Relaxed structures from a DFT study of these cases:
- N on O's site with added H near the interface of amorphous SiO2 on amorphous InGaZnO4
- N on O's site near the interface of amorphous SiO2 on amorphous InGaZnO4

They can include metastable forms and reference structures, such as a clean host or a free molecule. Learned potentials proposed many of the starting structures, and made any amorphous part.

A periodic cell (Ga20HIn20NO149Si35Zn20, charge +2), relaxed in r2SCAN:
246
Lattice="11 0 0 0 11 0 0 0 26.3236" pbc="T T T"
O 6.889 4.55 0.002
Si 9.367 10.102 0.088
O 7.668 9.967 0.154
O 4.741 10.277 0.155
O 6.744 1.894 0.421
O 9.793 0.554 0.53
O 1.581 7.457 0.526
Zn 8.865 2.154 0.594
O 4.661 3.745 0.607
Zn 0.471 5.779 0.579
Ga 6.32 0.149 0.723
O 2.158 2.486 0.743
O 2.079 10.387 0.825
In 5.429 5.804 0.936
O 9.566 6.011 1.01
O 10.049 9.02 1.126
O 6.645 7.497 1.174
In 8.655 7.592 1.859
Ga 0.962 8.738 1.862
Zn 3.046 3.86 1.961
In 1.912 0.986 2.198
O 9.123 3.224 2.189
O 1.121 4.729 2.198
O 6.108 10.801 2.5
Zn 4.653 9.385 2.627
O 4.346 5.408 2.701
O 2.764 8.451 2.825
Ga 10.762 3.603 2.869
O 0.037 7.482 3.074
O 6.08 2.84 3.209
O 0.768 10.242 3.16
O 3.542 10.934 3.32
O 0.544 2.033 3.408
Zn 7.926 2.439 3.425
O 3.223 2.551 3.465
Zn 3.728 7.002 3.74
O 8.223 8.544 3.664
Ga 5.597 4.507 3.788
Zn 7.458 10.283 3.838
O 7.057 5.627 3.909
Zn 0.886 5.916 3.865
In 5.071 1.206 3.999
Ga 2.299 9.815 4.135
O 8.606 0.819 4.24
O 5.191 8.25 4.225
O 10.436 4.525 4.511
In 10.687 0.586 4.67
Zn 6.897 7.417 4.814
In 10.031 8.155 4.767
O 2.479 6.137 4.968
Ga 2.592 2.188 5.161
In 8.466 4.924 5.319
O 6.234 10.916 5.289
O 1.792 0.548 5.435
O 4.827 4.57 5.467
O 7.341 3.161 5.672
O 2.723 9.009 5.706
O 8.675 6.931 5.845
O 10.576 9.822 5.773
Zn 5.096 9.35 5.92
O 4.291 1.858 5.953
O 0.285 7.012 6.12
O 10.113 1.83 6.331
O 1.901 3.529 6.31
Zn 10.887 3.616 6.302
Ga 3.204 4.941 6.271
In 7.927 1.184 6.351
Ga 2.005 7.504 6.505
Ga 5.691 3.475 6.738
O 6.267 7.96 6.86
O 9.463 4.74 7.281
In 2.084 10.454 7.255
O 3.284 6.425 7.419
Ga 10.069 6.584 7.472
Zn 10.058 9.797 7.634
O 4.328 10.103 7.601
O 8.183 10.484 7.561
Ga 4.59 0.927 7.68
O 6.191 1.82 7.665
O 6.526 4.916 7.76
O 4.006 3.885 7.893
Zn 5.333 6.59 7.928
Ga 7.563 8.759 7.894
O 1.724 8.558 8.2
O 2.836 1.214 8.319
Zn 10.394 1.599 8.311
O 9.272 8.063 8.293
Ga 2.407 3.005 8.406
O 0.395 10.939 8.424
O 8.541 2.21 8.555
Ga 7.999 4.033 8.554
O 0.5 6.062 8.708
O 0.583 3.169 8.773
In 2.372 6.923 9.419
Ga 6.916 1.447 9.481
O 4.583 7.494 9.568
O 6.917 8.998 9.629
O 5.159 0.641 9.747
Ga 10.865 4.629 9.66
Zn 4.849 4.066 9.776
In 4.841 9.54 9.761
O 6.639 3.288 9.936
O 9.011 4.978 9.853
Zn 0.955 9.615 9.951
O 3.138 3.05 10.242
O 3.544 5.533 10.604
O 2.891 10.07 10.719
O 10.31 10.379 10.727
In 3.089 1.093 10.788
In 8.421 9.599 10.886
O 7.769 0.785 11.051
O 6.389 5.733 11.148
Ga 8.296 6.044 11.146
O 1.448 8.005 11.098
O 0.593 5.023 11.315
O 9.798 2.714 11.438
Ga 4.773 6.707 11.435
Ga 10.447 0.985 11.64
Zn 2.44 4.248 11.578
O 9.151 7.528 11.592
O 1.206 1.527 11.843
In 7.752 2.944 11.782
O 4.759 8.494 12.076
N 7.233 5.065 12.351
In 0.215 6.937 12.392
O 5.72 2.65 12.514
Zn 10.874 3.83 12.71
In 2.7 8.999 12.726
O 7.522 9.453 12.787
O 3.568 1.096 12.901
O 4.412 5.795 13.165
O 9.87 0.109 13.262
Zn 7.842 0.362 13.275
Si 5.022 1.517 13.455
O 2.265 4.291 13.481
O 2.1 7.008 13.53
O 5.899 0.18 13.635
O 10.161 5.52 13.587
Zn 8.505 7.977 13.625
Ga 5.742 9.216 13.563
O 10.414 8.452 13.681
O 1.306 10.305 13.791
In 1.688 1.504 13.913
O 8.174 2.222 13.881
In 5.803 4.354 13.886
Si 2.958 5.69 13.979
Si 10.729 9.975 14.093
O 10.865 2.607 14.204
O 6.606 7.803 14.479
O 4.022 9.293 14.502
O 4.849 2.507 14.775
Si 9.393 2.563 14.927
Si 9.739 5.477 15.162
H 4.02 2.429 15.326
O 8.631 6.674 15.38
O 9.05 4.056 15.462
O 6.349 5.283 15.548
O 3.358 5.638 15.545
O 10.233 10.12 15.627
O 2.496 1.875 15.743
Si 6.979 6.733 15.66
O 0.019 5.675 16.107
Si 4.008 9.665 16.109
O 9.505 1.575 16.185
O 5.282 10.636 16.299
O 2.676 10.428 16.617
O 7.793 10.704 16.589
Si 9.375 0.032 16.652
O 4.241 8.383 17.037
Si 2.493 0.984 17.1
O 4.34 3.712 17.07
Si 3.53 5.105 17.074
O 6.652 7.322 17.119
Si 6.416 0.185 17.303
O 6.237 1.797 17.402
Si 0.522 5.495 17.635
O 2.03 4.899 17.657
O 1.137 1.158 17.942
Si 5.24 7.462 17.917
Si 4.916 2.533 18.013
O 4.412 6.08 18.022
O 3.731 1.42 18.062
O 9.931 10.786 18.136
O 0.532 6.983 18.271
O 10.521 4.535 18.47
O 6.308 10.575 18.792
Si 10.935 0.767 18.95
O 10.043 2.066 19.308
O 5.671 8.088 19.348
O 5.318 3.121 19.456
O 2.551 8.06 19.643
Si 1.076 7.384 19.73
Si 10.314 3.582 19.77
Si 5.767 9.606 19.959
O 0.505 0.048 20.267
O 3.116 4.14 20.424
O 0.081 8.446 20.433
O 4.241 9.938 20.396
O 1.204 6.049 20.624
O 0.659 3.518 20.656
Si 4.682 3.906 20.707
O 9.097 4.124 20.711
O 5.32 5.383 20.911
Si 3.257 8.774 20.927
Si 1.738 4.609 21.105
Si 0.572 9.769 21.248
O 6.644 9.762 21.298
O 4.018 7.627 21.794
O 2.084 9.492 21.775
O 4.901 3.043 22.053
Si 5.026 6.409 22.129
Si 8.8 3.974 22.295
O 7.496 3.061 22.545
O 6.471 7 22.507
O 10.67 10.015 22.54
O 1.92 4.694 22.703
Si 6.647 10.378 22.818
O 5.99 0.855 22.855
O 8.906 8.082 22.873
Si 6.062 2.449 23.005
O 10.14 3.413 23.008
O 8.545 5.426 23.043
O 8.212 10.621 23.18
Si 7.877 6.908 23.255
O 4.385 5.535 23.365
Si 9.398 9.557 23.384
Si 2.926 5.029 23.908
O 5.95 9.41 23.889
O 5.756 2.881 24.542
Si 10.572 3.416 24.575
O 2.365 6.317 24.734
O 0.736 2.323 24.827
O 2.97 3.668 24.808
O 7.627 6.953 24.873
O 9.792 9.543 24.949
O 2.856 9.06 25.09
O 2.994 0.891 25.163
O 10.913 4.902 25.182
O 9.132 3.153 25.324
Si 2.244 2.341 25.441
In 8.725 5.255 25.638
In 6.188 8.444 25.641
Si 2.772 7.544 25.708
Si 3.156 10.441 25.922
Si 5.957 3.208 26.108
O 4.327 7.254 26.186

A periodic cell (Ga20HIn20NO149Si35Zn20), relaxed in r2SCAN:
246
Lattice="11 0 0 0 11 0 0 0 26.3236" pbc="T T T"
Si 9.346 10.108 0.092
O 4.751 10.303 0.107
O 7.65 9.986 0.154
O 6.727 1.903 0.412
O 9.776 0.572 0.48
O 1.57 7.476 0.542
Zn 8.838 2.162 0.65
O 4.648 3.763 0.599
Zn 0.471 5.788 0.608
Ga 6.301 0.162 0.741
O 2.158 2.507 0.753
O 2.091 10.43 0.828
In 5.43 5.813 0.962
O 9.57 6.023 1.036
O 10.031 9.04 1.136
O 6.692 7.472 1.16
In 8.685 7.594 1.935
Ga 0.938 8.75 1.909
Zn 3.013 3.892 1.992
In 1.892 1.014 2.222
O 9.055 3.241 2.223
O 1.077 4.742 2.216
O 6.085 10.795 2.504
O 4.32 5.421 2.697
Zn 4.629 9.402 2.707
Ga 10.699 3.629 2.899
O 2.706 8.476 2.85
O 10.948 7.511 3.101
O 6.025 2.859 3.175
O 0.743 10.277 3.151
O 3.518 10.945 3.331
O 0.474 2.043 3.383
Zn 7.88 2.5 3.532
O 3.169 2.554 3.454
O 8.187 8.573 3.699
Ga 5.576 4.524 3.8
Zn 3.67 7.01 3.751
O 7.037 5.646 3.928
Zn 0.798 5.936 3.908
Zn 7.409 10.304 3.91
In 5.046 1.223 4.009
O 5.149 8.228 4.238
Ga 2.252 9.861 4.176
O 8.575 0.829 4.27
O 10.366 4.564 4.519
In 10.659 0.617 4.7
In 9.969 8.197 4.837
O 2.419 6.157 4.936
Zn 6.837 7.424 4.874
Ga 2.585 2.236 5.178
O 6.132 10.896 5.29
O 1.796 0.582 5.415
In 8.399 4.976 5.42
O 4.785 4.603 5.458
O 7.307 3.157 5.584
O 2.711 9.014 5.717
O 10.737 9.82 5.78
O 4.291 1.922 5.939
O 8.586 7.004 5.9
Zn 5.009 9.313 5.968
O 0.195 6.998 6.14
O 10.117 1.891 6.327
O 1.893 3.575 6.287
Zn 10.891 3.684 6.339
Ga 3.177 5.008 6.282
In 7.935 1.262 6.398
Ga 1.9 7.544 6.516
Ga 5.648 3.508 6.741
O 6.205 7.941 6.923
O 8.283 10.418 7.247
O 9.465 4.776 7.285
In 2.05 10.502 7.261
O 3.024 6.406 7.444
O 6.629 4.91 7.638
Ga 10.031 6.615 7.572
Zn 10.119 9.809 7.65
O 4.272 10.168 7.596
Ga 4.561 0.982 7.671
O 6.176 1.844 7.666
Ga 7.55 8.835 7.796
O 4.023 3.923 7.898
O 1.573 8.627 8.175
O 2.807 1.28 8.266
Zn 10.387 1.673 8.336
O 0.376 0.032 8.441
Ga 2.405 3.064 8.425
Zn 5.72 6.624 8.376
O 9.226 8.126 8.35
O 8.502 2.186 8.52
Ga 7.976 4.021 8.606
O 0.572 3.259 8.715
O 0.389 6.135 8.817
In 2.308 6.957 9.402
O 4.359 7.657 9.474
O 6.883 9.248 9.486
Ga 6.852 1.491 9.558
Ga 10.798 4.637 9.707
O 5.09 0.722 9.752
Zn 4.831 4.112 9.812
In 4.797 9.623 9.754
O 6.617 3.346 9.936
O 8.968 4.946 9.872
Zn 0.955 9.63 9.952
O 3.106 3.073 10.242
O 6.356 6.264 10.361
O 3.552 5.566 10.565
O 2.85 10.101 10.705
O 10.249 10.271 10.664
In 3.093 1.124 10.828
In 8.461 9.277 10.805
O 7.758 0.814 11.06
O 1.409 8.008 11.093
Ga 7.953 5.846 11.219
O 9.874 2.604 11.319
O 0.604 4.965 11.332
Ga 4.819 6.779 11.282
Ga 10.446 0.871 11.585
Zn 2.462 4.296 11.59
O 9.056 7.318 11.581
O 1.211 1.377 11.832
In 7.84 2.876 11.85
O 4.761 8.547 12.018
O 5.725 2.591 12.431
In 0.192 6.874 12.35
Zn 10.72 3.793 12.661
N 7.754 4.781 12.694
In 2.7 8.967 12.697
O 7.521 9.361 12.688
O 3.58 1.091 12.934
Zn 7.856 0.26 13.135
O 4.56 5.877 13.082
O 9.901 0.022 13.215
Si 5.065 1.508 13.434
O 2.178 6.986 13.45
O 2.481 4.282 13.477
Zn 8.486 7.833 13.533
Ga 5.758 9.193 13.517
O 5.911 0.136 13.591
O 10.394 8.383 13.633
O 10.394 5.467 13.679
In 6.006 4.401 13.757
O 1.315 10.223 13.822
In 1.684 1.444 13.897
O 8.211 2.019 13.95
Si 3.109 5.72 13.911
Si 10.728 9.894 14.065
O 10.875 2.549 14.151
O 6.637 7.815 14.489
O 4.052 9.261 14.5
O 4.979 2.502 14.756
Si 9.428 2.469 14.925
Si 9.761 5.398 15.158
H 4.159 2.5 15.293
O 8.629 6.582 15.333
O 9.097 3.964 15.469
O 6.259 5.304 15.549
O 3.422 5.722 15.51
Si 6.989 6.703 15.641
O 10.212 10.032 15.602
O 2.472 1.843 15.731
Si 4.055 9.657 16.09
O 9.637 1.518 16.214
O 10.97 5.656 16.186
O 5.313 10.655 16.285
O 2.721 10.402 16.624
O 7.829 10.712 16.633
Si 9.421 10.979 16.645
O 4.344 3.717 17.035
Si 3.584 5.142 17.014
Si 2.52 0.964 17.078
O 6.725 7.314 17.119
O 4.313 8.399 17.05
Si 6.438 0.199 17.296
O 6.266 1.811 17.411
O 2.086 4.953 17.629
Si 0.553 5.475 17.659
Si 5.309 7.454 17.901
O 1.192 1.115 17.979
O 3.757 1.423 18.038
Si 4.926 2.547 17.977
O 4.471 6.078 18.006
O 9.995 10.713 18.128
O 0.513 6.955 18.323
O 10.614 4.473 18.523
O 6.301 10.586 18.79
Si 10.974 0.71 18.947
O 10.08 2.005 19.327
O 5.719 8.076 19.349
O 5.311 3.138 19.431
O 2.544 8.021 19.673
Si 10.357 3.517 19.798
Si 1.068 7.349 19.77
Si 5.778 9.599 19.944
O 0.522 0.006 20.286
O 3.114 4.132 20.447
O 4.246 9.908 20.385
O 0.087 8.411 20.494
O 0.676 3.458 20.729
Si 4.684 3.897 20.696
O 9.12 4.062 20.715
O 1.186 6.011 20.662
O 5.325 5.369 20.919
Si 3.268 8.751 20.933
Si 1.738 4.58 21.142
Si 0.591 9.743 21.281
O 6.645 9.772 21.291
O 4.03 7.612 21.807
O 2.108 9.474 21.797
O 4.913 3.021 22.035
Si 5.038 6.395 22.136
Si 8.807 3.96 22.299
O 6.483 6.992 22.497
O 7.499 3.055 22.558
O 10.702 10.003 22.58
O 1.93 4.698 22.734
Si 6.663 10.371 22.815
O 5.998 0.846 22.876
O 8.912 8.082 22.858
Si 6.063 2.443 23.012
O 10.132 3.406 23.041
O 8.557 5.43 22.999
Si 7.89 6.901 23.244
O 8.234 10.626 23.152
O 4.4 5.53 23.379
Si 9.403 9.55 23.389
Si 2.938 5.042 23.934
O 5.994 9.383 23.882
O 5.742 2.89 24.538
Si 10.564 3.433 24.608
O 0.737 2.346 24.844
O 2.975 3.682 24.826
O 2.385 6.337 24.752
O 7.643 6.944 24.858
O 9.761 9.52 24.958
O 2.847 9.078 25.103
O 2.99 0.914 25.153
O 10.909 4.927 25.192
O 9.136 3.171 25.372
Si 2.244 2.358 25.459
In 8.719 5.271 25.682
Si 2.772 7.568 25.737
In 6.208 8.452 25.663
Si 3.157 10.468 25.927
Si 5.941 3.219 26.109
O 4.328 7.281 26.217
O 6.874 4.56 26.314

A periodic cell (Ga20HIn20NO149Si35Zn20, charge +3, net moment 1 μB), relaxed in r2SCAN:
246
Lattice="11 0 0 0 11 0 0 0 26.3236" pbc="T T T"
O 6.899 4.555 0
Si 9.373 10.103 0.092
O 4.744 10.283 0.143
O 7.675 9.979 0.165
O 6.762 1.903 0.438
O 9.821 0.549 0.541
Zn 8.896 2.147 0.518
O 1.585 7.465 0.515
O 4.673 3.744 0.603
Zn 0.473 5.791 0.554
Ga 6.319 0.155 0.715
O 2.148 2.496 0.725
O 2.08 10.387 0.812
In 5.431 5.811 0.922
O 9.569 6.017 0.997
O 10.05 9.019 1.129
O 6.638 7.509 1.168
In 8.645 7.594 1.841
Ga 0.955 8.744 1.843
Zn 3.05 3.867 1.934
O 9.162 3.222 2.12
In 1.895 0.99 2.169
O 1.128 4.742 2.184
O 6.087 10.819 2.496
Zn 4.632 9.402 2.612
O 4.343 5.421 2.692
Ga 10.777 3.609 2.844
O 2.757 8.463 2.82
O 0.036 7.493 3.07
O 0.749 10.253 3.149
O 6.098 2.855 3.245
Zn 7.93 2.409 3.278
O 3.518 10.95 3.317
O 0.57 2.055 3.429
O 3.234 2.572 3.446
Zn 3.722 7.013 3.727
O 8.211 8.555 3.651
Ga 5.584 4.524 3.786
Zn 0.885 5.927 3.835
Zn 7.44 10.292 3.823
O 7.046 5.642 3.888
In 5.05 1.223 3.985
Ga 2.28 9.824 4.124
O 8.583 0.846 4.206
O 5.18 8.269 4.23
O 10.425 4.524 4.491
In 10.66 0.594 4.648
In 10.018 8.17 4.748
Zn 6.888 7.431 4.796
O 2.463 6.153 4.962
Ga 2.542 2.193 5.112
In 8.463 4.923 5.268
O 6.227 10.942 5.287
O 1.752 0.555 5.431
O 4.82 4.61 5.473
O 2.679 9.024 5.704
O 7.316 3.218 5.767
O 8.661 6.928 5.826
O 10.517 9.844 5.775
O 4.243 1.867 5.925
Zn 5.091 9.362 5.914
O 0.262 7.03 6.111
In 7.886 1.202 6.316
O 10.072 1.83 6.322
O 1.865 3.532 6.288
Zn 10.851 3.612 6.279
Ga 3.174 4.945 6.251
Ga 1.983 7.509 6.489
Ga 5.66 3.508 6.746
O 6.249 7.972 6.881
In 2.01 10.456 7.243
O 9.426 4.76 7.281
O 3.258 6.428 7.415
Ga 10.022 6.608 7.436
Ga 4.525 0.933 7.618
Zn 9.992 9.816 7.629
O 4.304 10.106 7.585
O 8.116 10.521 7.593
O 6.12 1.84 7.665
O 3.953 3.873 7.866
O 6.429 4.909 7.895
Zn 5.289 6.621 7.925
Ga 7.525 8.781 7.932
O 1.696 8.57 8.204
O 2.781 1.198 8.295
Zn 10.335 1.595 8.301
O 9.235 8.071 8.293
Ga 2.36 2.987 8.363
O 8.49 2.235 8.536
Ga 7.985 4.043 8.525
O 0.329 10.934 8.457
O 0.475 6.088 8.691
O 0.545 3.157 8.75
Ga 6.858 1.454 9.41
In 2.35 6.925 9.398
Ga 10.882 4.638 9.613
O 4.532 7.52 9.584
O 5.09 0.663 9.745
Zn 4.826 4.029 9.705
O 6.884 8.979 9.676
In 4.81 9.568 9.73
O 9.023 4.915 9.863
O 6.628 3.294 10.047
Zn 0.92 9.592 9.952
O 3.097 3.043 10.211
O 3.557 5.507 10.58
O 2.854 10.067 10.729
In 3.074 1.089 10.766
O 10.298 10.318 10.825
O 7.691 0.709 10.921
In 8.353 9.641 10.951
O 1.46 7.976 11.109
Ga 8.432 5.972 11.168
O 0.569 4.998 11.3
O 6.458 5.95 11.307
Ga 4.684 6.744 11.425
O 9.75 2.628 11.508
Zn 2.429 4.238 11.559
Ga 10.469 0.919 11.719
O 9.149 7.495 11.675
In 7.723 2.637 11.823
O 1.203 1.531 11.872
O 4.75 8.507 12.09
N 7.079 5.177 12.301
In 0.239 6.926 12.418
O 5.762 2.651 12.606
Zn 10.866 3.798 12.687
In 2.7 9.017 12.728
O 3.587 1.089 12.885
O 7.56 9.47 12.909
O 4.392 5.796 13.15
O 9.885 0.082 13.368
Si 5.022 1.484 13.496
O 2.265 4.284 13.467
O 10.141 5.496 13.57
O 2.1 7.008 13.56
Ga 5.74 9.173 13.585
O 5.91 0.162 13.687
Zn 8.548 7.96 13.663
O 10.463 8.429 13.737
Zn 7.891 0.231 13.777
O 1.338 10.307 13.82
In 1.713 1.512 13.93
O 8.194 2.168 13.971
In 5.682 4.323 13.958
Si 2.948 5.682 13.984
O 10.892 2.618 14.211
Si 10.78 9.946 14.162
O 6.587 7.711 14.444
O 4.032 9.272 14.517
O 4.79 2.469 14.808
Si 9.446 2.567 14.971
Si 9.767 5.473 15.163
H 3.945 2.363 15.356
O 8.652 6.67 15.372
O 9.091 4.055 15.495
O 6.434 5.212 15.54
O 3.416 5.583 15.531
Si 6.998 6.691 15.652
O 10.301 10.09 15.703
O 2.499 1.857 15.773
O 0.058 5.7 16.081
Si 4.024 9.639 16.126
O 9.606 1.574 16.219
O 5.311 10.599 16.302
O 7.827 10.761 16.462
O 2.697 10.407 16.629
Si 9.424 0.035 16.683
O 4.261 8.355 17.045
Si 2.497 0.954 17.131
O 4.351 3.685 17.085
Si 3.549 5.08 17.084
O 6.666 7.29 17.099
Si 6.454 0.171 17.279
O 6.245 1.774 17.401
O 2.041 4.901 17.64
Si 0.542 5.522 17.623
Si 5.266 7.436 17.922
O 1.13 1.1 17.957
Si 4.928 2.508 18.032
O 4.438 6.054 18.02
O 3.74 1.396 18.082
O 0.571 7.011 18.249
O 9.88 10.797 18.193
O 10.523 4.572 18.445
O 6.433 10.517 18.747
Si 10.918 0.78 18.983
O 10.048 2.104 19.283
O 5.727 8.063 19.34
O 5.342 3.1 19.467
O 2.596 8.088 19.607
Si 1.124 7.41 19.709
Si 10.317 3.62 19.75
Si 5.841 9.589 19.935
O 0.47 0.086 20.315
O 4.311 9.948 20.333
O 3.133 4.119 20.409
O 0.135 8.47 20.421
O 0.666 3.551 20.625
O 1.263 6.069 20.591
Si 4.698 3.9 20.71
O 9.101 4.161 20.691
O 5.324 5.384 20.897
Si 3.31 8.805 20.886
Si 1.762 4.62 21.084
Si 0.612 9.783 21.259
O 6.698 9.761 21.28
O 2.148 9.547 21.729
O 4.052 7.653 21.763
O 4.914 3.05 22.063
Si 5.04 6.421 22.109
Si 8.813 3.995 22.276
O 7.512 3.08 22.529
O 6.489 7.004 22.485
O 10.744 9.973 22.582
O 1.934 4.704 22.682
O 6.033 0.861 22.828
Si 6.701 10.388 22.799
O 8.922 8.087 22.868
Si 6.089 2.453 22.998
O 10.164 3.436 22.97
O 8.559 5.438 23.044
O 8.269 10.637 23.147
Si 7.887 6.919 23.248
O 4.391 5.558 23.349
Si 9.432 9.553 23.385
Si 2.936 5.04 23.892
O 6.007 9.425 23.875
O 5.784 2.867 24.542
Si 10.584 3.432 24.539
O 2.367 6.322 24.724
O 0.743 2.336 24.801
O 2.982 3.679 24.794
O 7.627 6.961 24.864
O 9.79 9.538 24.957
O 2.861 9.067 25.075
O 2.997 0.899 25.154
O 10.917 4.911 25.166
O 9.133 3.162 25.269
Si 2.248 2.352 25.421
In 8.73 5.262 25.619
In 6.194 8.453 25.628
Si 2.776 7.551 25.694
Si 3.157 10.448 25.907
Si 5.972 3.211 26.105
O 4.33 7.262 26.173

A periodic cell (Ga20HIn20NO149Si35Zn20, charge +1, net moment 1 μB), relaxed in r2SCAN:
246
Lattice="11 0 0 0 11 0 0 0 26.3236" pbc="T T T"
O 6.882 4.558 0.005
Si 9.352 10.111 0.086
O 4.743 10.298 0.128
O 7.655 9.984 0.153
O 6.729 1.903 0.416
O 9.781 0.572 0.491
O 1.575 7.474 0.534
Zn 8.846 2.165 0.622
O 4.649 3.762 0.595
Zn 0.471 5.791 0.587
Ga 6.305 0.16 0.734
O 2.156 2.503 0.744
O 2.082 10.415 0.828
In 5.429 5.814 0.951
O 9.57 6.025 1.023
O 10.038 9.041 1.131
O 6.674 7.487 1.165
In 8.675 7.6 1.903
Ga 0.95 8.756 1.884
Zn 3.027 3.885 1.974
In 1.902 1.01 2.212
O 9.081 3.24 2.204
O 1.094 4.743 2.201
O 6.092 10.8 2.504
O 4.333 5.422 2.697
Zn 4.639 9.399 2.678
O 2.738 8.474 2.836
Ga 10.724 3.626 2.879
O 10.985 7.51 3.086
O 6.043 2.857 3.187
O 0.754 10.268 3.159
O 3.529 10.948 3.332
O 0.5 2.047 3.386
Zn 7.896 2.485 3.484
O 3.188 2.559 3.454
Zn 3.698 7.014 3.747
O 8.198 8.565 3.686
Ga 5.584 4.524 3.796
O 7.047 5.642 3.921
Zn 0.837 5.937 3.877
Zn 7.43 10.301 3.877
In 5.059 1.22 4.008
O 5.168 8.247 4.248
Ga 2.273 9.846 4.157
O 8.585 0.835 4.256
O 10.399 4.555 4.512
In 10.669 0.619 4.686
In 9.993 8.189 4.804
O 2.442 6.158 4.938
Zn 6.86 7.421 4.86
Ga 2.585 2.229 5.168
O 6.188 10.914 5.299
O 1.787 0.583 5.424
In 8.436 4.957 5.372
O 4.803 4.602 5.463
O 7.317 3.169 5.615
O 2.696 9.023 5.716
O 10.63 9.842 5.786
O 4.289 1.907 5.939
O 8.618 6.976 5.875
Zn 5.05 9.327 5.96
O 0.219 7.01 6.125
O 10.111 1.885 6.326
O 1.903 3.567 6.303
Zn 10.896 3.673 6.322
Ga 3.189 5.001 6.277
In 7.926 1.239 6.37
Ga 1.927 7.535 6.507
Ga 5.672 3.517 6.741
O 6.231 7.951 6.929
O 9.463 4.77 7.29
In 2.05 10.5 7.257
O 3.064 6.407 7.443
Ga 10.027 6.622 7.522
O 8.221 10.501 7.46
O 4.287 10.168 7.583
Ga 4.566 0.985 7.66
O 6.18 1.855 7.67
O 6.601 4.91 7.707
Zn 10.085 9.829 7.657
O 4.034 3.917 7.902
Ga 7.55 8.833 7.851
O 1.604 8.625 8.184
O 2.815 1.268 8.292
Zn 10.393 1.667 8.32
Zn 5.665 6.621 8.332
O 9.236 8.122 8.316
O 0.377 0.02 8.448
Ga 2.417 3.061 8.42
O 8.52 2.208 8.543
Ga 8 4.029 8.6
O 0.585 3.247 8.746
O 0.391 6.146 8.791
In 2.308 6.955 9.394
Ga 6.883 1.471 9.51
O 4.373 7.645 9.486
O 6.862 9.12 9.562
O 5.115 0.706 9.749
Ga 10.816 4.657 9.685
In 4.79 9.62 9.73
Zn 4.867 4.122 9.79
O 8.98 4.943 9.902
Zn 0.95 9.616 9.94
O 6.649 3.313 9.989
O 3.141 3.072 10.244
O 6.318 6.163 10.408
O 3.536 5.572 10.565
O 2.856 10.094 10.717
O 10.28 10.285 10.714
In 3.091 1.118 10.8
In 8.405 9.468 10.864
O 7.755 0.745 11.038
Ga 7.994 5.961 11.137
O 1.408 8.002 11.101
O 0.606 4.979 11.326
Ga 4.8 6.769 11.291
O 9.86 2.606 11.397
Ga 10.473 0.88 11.624
Zn 2.473 4.289 11.572
O 9.037 7.393 11.605
In 7.836 2.825 11.828
O 1.222 1.434 11.854
O 4.756 8.511 12.054
In 0.17 6.881 12.346
O 5.767 2.617 12.514
N 7.556 4.821 12.581
Zn 10.862 3.763 12.676
In 2.693 8.952 12.698
O 7.52 9.403 12.773
O 3.593 1.099 12.91
O 4.516 5.8 13.093
O 9.904 0.035 13.259
Zn 7.866 0.27 13.286
Si 5.057 1.5 13.457
O 2.386 4.264 13.47
O 2.146 6.964 13.47
Ga 5.741 9.183 13.548
O 5.909 0.144 13.634
O 10.211 5.45 13.6
Zn 8.495 7.885 13.57
O 10.411 8.384 13.664
O 1.324 10.233 13.82
In 1.709 1.442 13.913
O 8.224 2.08 13.937
In 5.889 4.346 13.87
Si 3.057 5.684 13.921
Si 10.743 9.898 14.094
O 10.902 2.566 14.195
O 6.617 7.772 14.479
O 4.037 9.261 14.508
O 4.909 2.488 14.782
Si 9.443 2.491 14.941
Si 9.75 5.412 15.155
H 4.079 2.436 15.321
O 8.634 6.605 15.359
O 9.076 3.985 15.468
O 3.428 5.658 15.506
O 6.319 5.272 15.584
O 10.232 10.039 15.629
O 2.503 1.841 15.744
Si 6.991 6.705 15.662
O 0.013 5.643 16.117
Si 4.037 9.647 16.105
O 9.612 1.522 16.213
O 5.306 10.63 16.297
O 2.706 10.401 16.63
O 7.823 10.705 16.604
Si 9.414 10.982 16.658
Si 3.575 5.114 17.031
Si 2.517 0.959 17.099
O 4.348 3.699 17.055
O 6.701 7.323 17.123
O 4.282 8.378 17.05
Si 6.437 0.18 17.301
O 6.259 1.791 17.41
O 2.072 4.929 17.622
Si 0.548 5.477 17.627
Si 5.285 7.449 17.913
O 1.171 1.124 17.964
Si 4.929 2.528 18.001
O 4.46 6.065 18.006
O 3.753 1.408 18.06
O 9.971 10.731 18.145
O 0.522 6.963 18.273
O 10.58 4.494 18.479
O 6.322 10.565 18.79
Si 10.96 0.731 18.953
O 10.067 2.031 19.31
O 5.321 3.121 19.447
O 5.703 8.071 19.354
O 2.547 8.036 19.638
Si 1.071 7.364 19.728
Si 10.342 3.547 19.773
Si 5.777 9.594 19.952
O 0.517 0.028 20.285
O 3.12 4.136 20.432
O 0.085 8.427 20.443
O 4.244 9.915 20.376
O 1.194 6.026 20.62
O 0.673 3.487 20.684
Si 4.687 3.896 20.702
O 9.115 4.092 20.7
O 5.331 5.368 20.913
Si 3.263 8.753 20.913
Si 1.741 4.597 21.115
Si 0.583 9.746 21.26
O 6.641 9.768 21.297
O 4.021 7.609 21.783
O 2.098 9.469 21.774
O 4.904 3.027 22.045
Si 5.033 6.398 22.126
Si 8.804 3.968 22.285
O 7.498 3.057 22.537
O 6.473 7.001 22.496
O 10.692 9.992 22.559
O 1.923 4.71 22.709
Si 6.659 10.376 22.819
O 5.997 0.852 22.875
O 8.905 8.08 22.861
Si 6.066 2.449 23.008
O 10.134 3.413 23.018
O 8.546 5.429 23.004
Si 7.88 6.903 23.244
O 8.23 10.625 23.157
O 4.391 5.533 23.367
Si 9.401 9.549 23.384
Si 2.929 5.041 23.917
O 5.979 9.395 23.886
O 5.757 2.898 24.537
Si 10.562 3.43 24.587
O 2.376 6.331 24.744
O 0.731 2.341 24.832
O 2.967 3.677 24.807
O 7.631 6.944 24.859
O 9.77 9.528 24.952
O 2.848 9.075 25.097
O 2.986 0.906 25.155
O 10.906 4.921 25.181
O 9.129 3.168 25.344
Si 2.239 2.354 25.447
In 8.719 5.267 25.665
Si 2.773 7.561 25.723
In 6.201 8.451 25.654
Si 3.153 10.461 25.925
Si 5.947 3.22 26.108
O 4.328 7.274 26.201
